Computed values

Calculations on the metal atom (of those within 4 Å) whose 1s level changes most at interstitial H (charge +1) in a-InGaZnO$_4$ (cooling rate 3 K/ps) with HSE06 ΔSCF on r²SCAN geometries (remark: not checked against measurements; a learned potential made the glass; most sites include a lasting rearrangement of the glass) yield a Zn 2p ΔBE spread (1σ over the 6 selected sites that are Zn) of 0.38 eV.